Within r2SCAN meta-GGA, the (10-11) surface of Cu3Sc4O8 [R-3m] is found to have a surface energy of 0.8 J/m².
Ge2S3 [P-31m] was studied in HSE06 hybrid DFT, where its computed least direct gap equals 3.25 eV, its computed band gap with spin-orbit coupling equals 3.25 eV, its density equals 2.78 g/cm³ and its energy above competing phases equals 21 meV/atom.
TiSi₈N₁₂ [Pm] was studied in r2SCAN meta-GGA, where its net moment equals 0.0 μB per atom.
Within r2SCAN+rVV10, PbZn(BO₃)₂ [P2/c] is found to have a volume of 10 Å³ per atom.
ordered Ta₁.₅Nb₀.₅Ni [Cmmm] was studied in r2SCAN meta-GGA, where its shear modulus equals 91 GPa and its Young's modulus equals 239 GPa.
Within GGA-PBEsol, Mg₂Zr [P3̄m1] is found to have a volume of 22 Å³ per atom.
Mg3Sb2 [P-3m1] was studied in r2SCANh, where its computed band gap equals 0.9 eV. When it is measured, the band gap is 0.82 eV (hexagonal).
Within r2SCAN+rVV10, Ca₃HfP₂Se₂ [R3̄m] is found to have a shear modulus of 50 GPa and a Young's modulus of 122 GPa.
The (01-11) surface of wurtsalt ZnZrN2 [P3m1] was studied in r2SCAN meta-GGA (remark: may be polar), where its surface energy equals 1.6 J/m².
The (011) surface plane of Ni₇Ga₂O₁₀ [P2₁/m] was studied in r2SCAN+U (remark: may be polar), where its surface energy equals 1.8 J/m².
Within DD-r2SCANH with spin-orbit coupling, Rb2MgBr4 [I4/mmm] is found to have an excess of the least direct gap over the band gap by DD-r2SCANH of 0.17 eV.
AgZn₃GaS₅ [P1] was studied in r2SCAN meta-GGA, where its shear modulus equals 29 GPa and its Young's modulus equals 78 GPa.
YTa₃W₂MoS₁₂ [P2₁/m] (no spin) was studied in r2SCAN+rVV10, where its volume equals 20 Å³ per atom.
Within r2SCAN meta-GGA, ScMgNb2Al3 [P-6m2] is found to have a net moment of 0.0 μB per atom.
The (100) surface of GeIrO4 [Cmmm] was studied in r2SCAN meta-GGA, where its surface energy equals 1.2 J/m².
Within r2SCAN meta-GGA, Sc₆AsS₅ [C2/m] is found to have a density of 3.85 g/cm³, an energy above competing phases of 12 meV/atom, a cohesive energy of 5.51 eV/atom and a states at Fermi level of 0.50 per eV per atom.
Hf₂Zr₂NbC₄N [C2/m] was studied in r2SCAN meta-GGA, where its lowest optical vibration at Γ equals 132 cm⁻¹ and its highest vibration at Γ, without the longitudinal shift equals 661 cm⁻¹.
Within r2SCAN meta-GGA, Nb₅Se₄ [I4/m] is found to have a shear modulus of 55 GPa and a Young's modulus of 143 GPa.
Ru₃Ir [Pm3̄m] was studied in r2SCAN meta-GGA, where its volume equals 14 Å³ per atom.
Within r2SCAN+rVV10, ordered Cs₀.₅K₀.₅Al₃O₂N₂ [I4̄2d] is found to have an energy of formation of -2.1 eV per atom.
Within r2SCAN+rVV10, BaInGeF [P4/nmm] is found to have an energy of the cheapest swap of two unlike atoms of 0.93 eV.
WOs [Pmma] was studied in r2SCAN meta-GGA, where its volume equals 15 Å³ per atom.
Within r2SCAN meta-GGA, K3NaIr8Zn4Ge8 [P4mm] is found to have a shear modulus of 30 GPa and a Young's modulus of 70 GPa.
Within r2SCANh, Ag16Cd7PdGe8S32 [P1] is found to have a volume of 23 Å³ per atom.